First-principles data

| formula | space group | system | functional | result | experimental value |
|---|---|---|---|---|---|
| BrClCsISn | Pmmm | SL with (m, n) = (3, 3) | DFT (r2SCAN) | unit-cell parameter a 5.842 angstrom; b-axis length 5.879 angstrom | - |
| BiSbSnTe4 | - | two-dimensional crystal, bilayer, 180° twist, Te on top of Te | rVV10 | unit-cell parameter a 4.439 angstrom; average nearest-neighbor distance 3.132 angstrom; z_max − z_min of the atomic positions 26.55 angstrom; distance between the centres of the two layers 15.18 angstrom | - |
| InS | - | two-dimensional crystal, bilayer, 0° twist, S atop S | PBE+D3(BJ) | unit-cell parameter a 3.864 angstrom; average nearest-neighbor distance 2.532 angstrom; z_max − z_min of the atomic positions 13.99 angstrom; distance between the centres of the two layers 8.801 angstrom | - |
| zincblende Si0.5Ge0.5 | - | - | DFT-PBE | unit-cell parameter a 5.599 angstrom; D_calc 3.811 g cm⁻³; average nearest-neighbor distance 2.425 angstrom; mean bond length at the Si site for 4-fold coordination 2.425 angstrom | - |
| MoSSe | - | two-dimensional crystal, bilayer, 180° twist, Se on top of S | PBE+D3(BJ) | unit-cell parameter a 3.214 angstrom; average nearest-neighbor distance 2.446 angstrom; z_max − z_min of the atomic positions 10.04 angstrom; distance between the centres of the two layers 6.793 angstrom | - |
| WSeTe | - | sheet, two layers, turned 180°, Se over a hollow | PBE+D3(BJ) | unit-cell parameter a 3.390 angstrom; average nearest-neighbor distance 2.603 angstrom; z_max − z_min of the atomic positions 10.28 angstrom; distance between the centres of the two layers 6.766 angstrom | - |
| GaTe | - | two-dimensional crystal, bilayer, one layer rotated by 180°, Te at the hollow site | PBE+D3(BJ) | unit-cell parameter a 4.083 angstrom; average nearest-neighbor distance 2.562 angstrom; z_max − z_min of the atomic positions 13.22 angstrom; distance between the centres of the two layers 8.214 angstrom | - |
| BaClF | P4/nmm | - | DFT-PBEsol | unit-cell parameter a 4.341 angstrom; c-axis length 7.158 angstrom; D_calc 4.722 g cm⁻³; average nearest-neighbor distance 2.803 angstrom; mean bond length at the Cl site for 9-fold coordination 3.272 angstrom | a = 4.38, c = 7.23 Å (E01 type, X-ray diffraction), density = 4.51 g/cm³ (tetragonal, 291 K) |